DFT results

[r²SCAN] trigonal Mg2ZrAu (P3): mass density = 6.90 g/cm³, energy relative to competing phases = 38 meV per atom, crystal binding energy relative to isolated atoms = 3.51 eV/atom, electronic density of states at the Fermi level N(E_F) = 0.54 per eV per atom
[r²SCAN] hexagonal PtTi4N3 (P63/mmc): mass density = 8.03 g/cm³, energy relative to competing phases = 32 meV per atom, crystal binding energy relative to isolated atoms = 6.53 eV/atom, electronic density of states at the Fermi level N(E_F) = 0.48 per eV per atom
[r2SCAN+rVV10] monoclinic Ba2Al2Se5 (C2/c): mass density = 4.60 g/cm³, energy relative to competing phases = 10 meV per atom, crystal binding energy relative to isolated atoms = 4.54 eV/atom
[r2SCAN+rVV10] Sn3As2 (R-3m), no spin: mass density = 6.66 g/cm³, crystal binding energy relative to isolated atoms = 3.37 eV/atom, electronic density of states at the Fermi level N(E_F) = 0.288 per eV per atom
[r2SCAN+U] AlV2O4 (Imma): mass density = 4.45 g/cm³, energy relative to competing phases = 121 meV per atom
[r²SCAN] Cr5B2 (Cmmm): mass density = 6.57 g/cm³, energy relative to competing phases = 19 meV per atom, crystal binding energy relative to isolated atoms = 4.48 eV/atom, electronic density of states at the Fermi level N(E_F) = 0.39 per eV per atom
[r2SCAN+U] rhombohedral MnO (R-3m): mass density = 5.36 g/cm³, energy relative to competing phases = 38 meV per atom [observed: MnO (cubic, Fm-3m): density = 5.37 g/cm³ (298 K)]
[r2SCAN+rVV10] monoclinic RbCO2N4 (C2/c): mass density = 2.84 g/cm³, energy relative to competing phases = 663 meV per atom, crystal binding energy relative to isolated atoms = 4.40 eV/atom
[r²SCAN] hexagonal Ta5N3 (P63/mmc): mass density = 15.40 g/cm³, energy relative to competing phases = 202 meV per atom, crystal binding energy relative to isolated atoms = 7.68 eV/atom, electronic density of states at the Fermi level N(E_F) = 0.50 per eV per atom
[r²SCAN] orthorhombic Mg3ScAlN4 (Pnnm): mass density = 3.08 g/cm³, energy relative to competing phases = 309 meV per atom, crystal binding energy relative to isolated atoms = 4.60 eV/atom
[r²SCAN] orthorhombic BaZnPtTe3 (Pmc21): mass density = 7.16 g/cm³, energy relative to competing phases = 85 meV per atom, crystal binding energy relative to isolated atoms = 3.63 eV/atom
[r²SCAN] Ta3CoB4 (P-6m2): mass density = 12.12 g/cm³, energy relative to competing phases = 250 meV per atom, crystal binding energy relative to isolated atoms = 7.18 eV/atom, electronic density of states at the Fermi level N(E_F) = 0.26 per eV per atom
[r²SCAN] W3In (Fm-3m): mass density = 16.43 g/cm³, energy relative to competing phases = 569 meV per atom, crystal binding energy relative to isolated atoms = 6.01 eV/atom, electronic density of states at the Fermi level N(E_F) = 0.62 per eV per atom
[r²SCAN] monoclinic BaSiAs2S6 (C2), no spin: mass density = 2.90 g/cm³, crystal binding energy relative to isolated atoms = 3.85 eV/atom
[r2SCAN+rVV10] hexagonal CuSn3As5 (P63/mmc): mass density = 5.81 g/cm³, energy relative to competing phases = 205 meV per atom, crystal binding energy relative to isolated atoms = 3.20 eV/atom, electronic density of states at the Fermi level N(E_F) = 0.46 per eV per atom
[r²SCAN] Ba2Sb2Te5 (I4/mmm): mass density = 6.00 g/cm³, energy relative to competing phases = 230 meV per atom, crystal binding energy relative to isolated atoms = 3.06 eV/atom, electronic density of states at the Fermi level N(E_F) = 0.64 per eV per atom
[r2SCAN+rVV10] TiGeMoS4 (P321): mass density = 4.16 g/cm³, energy relative to competing phases = 94 meV per atom, crystal binding energy relative to isolated atoms = 4.88 eV/atom, electronic density of states at the Fermi level N(E_F) = 0.17 per eV per atom
[r²SCAN] cubic CoIr2Te4 (Fd-3m): mass density = 9.34 g/cm³, energy relative to competing phases = 77 meV per atom, crystal binding energy relative to isolated atoms = 4.22 eV/atom
[r²SCAN] Sc4Mg3Ag3 (P4/mmm): mass density = 4.58 g/cm³, energy relative to competing phases = 19 meV per atom, crystal binding energy relative to isolated atoms = 3.14 eV/atom, electronic density of states at the Fermi level N(E_F) = 0.75 per eV per atom
[r2SCAN+rVV10] hexagonal Si2Sb3 (P-6m2): mass density = 5.41 g/cm³, energy relative to competing phases = 327 meV per atom, crystal binding energy relative to isolated atoms = 3.28 eV/atom, electronic density of states at the Fermi level N(E_F) = 0.48 per eV per atom
[r2SCAN+rVV10] monoclinic CoSb2 (P21/c): mass density = 8.44 g/cm³, crystal binding energy relative to isolated atoms = 3.64 eV/atom, electronic density of states at the Fermi level N(E_F) = 0.104 per eV per atom [observed: density = 8.34 g/cm³ (300 K)]
[r2SCAN+rVV10] triclinic Mg2SnMoSe6 (P1), no spin: mass density = 5.29 g/cm³, crystal binding energy relative to isolated atoms = 3.82 eV/atom, electronic density of states at the Fermi level N(E_F) = 0.033 per eV per atom
[r2SCAN+rVV10] cubic CuSe (F-43m): mass density = 5.96 g/cm³, crystal binding energy relative to isolated atoms = 3.59 eV/atom, electronic density of states at the Fermi level N(E_F) = 0.791 per eV per atom [observed: CuSe (P63/mmc): cohesive energy = 603 kJ/mol (heats of formation); CuSe (klockmannite (α), P63/mmc): density = 5.99 g/cm³]
[r²SCAN] SrCd2O3 (Immm): mass density = 6.99 g/cm³, energy relative to competing phases = 12 meV per atom, crystal binding energy relative to isolated atoms = 3.90 eV/atom
[r2SCAN+rVV10] Hg2InSbTe2 (P3m1): mass density = 7.03 g/cm³, energy relative to competing phases = 85 meV per atom, crystal binding energy relative to isolated atoms = 2.12 eV/atom, electronic density of states at the Fermi level N(E_F) = 0.11 per eV per atom
[r2SCAN+U] orthorhombic CoFeSc2GaO7 (Pmma): mass density = 4.73 g/cm³, energy relative to competing phases = 34 meV per atom
[r2SCAN+U] orthorhombic CaFeMoO4 (Pmc21): mass density = 5.37 g/cm³, energy relative to competing phases = 14 meV per atom
[r²SCAN] tetragonal Pt2WO5 (I41/a): mass density = 9.93 g/cm³, energy relative to competing phases = 272 meV per atom, crystal binding energy relative to isolated atoms = 5.33 eV/atom
[r2SCAN+rVV10] triclinic La2TiWS6 (P1): mass density = 5.58 g/cm³, energy relative to competing phases = 54 meV per atom, crystal binding energy relative to isolated atoms = 5.86 eV/atom, electronic density of states at the Fermi level N(E_F) = 0.08 per eV per atom
[PBEsol] TiCrGe (P-62m): mass density = 6.80 g/cm³, electronic density of states at the Fermi level N(E_F) = 0.86 per eV per atom
[r2SCAN+U] monoclinic AgMoO(PO4) (C2/c): mass density = 5.31 g/cm³, energy relative to competing phases = 36 meV per atom
[r2SCAN+rVV10] trigonal YBiIrSe5 (P-3m1): mass density = 7.27 g/cm³, energy relative to competing phases = 147 meV per atom, crystal binding energy relative to isolated atoms = 4.33 eV/atom, electronic density of states at the Fermi level N(E_F) = 0.25 per eV per atom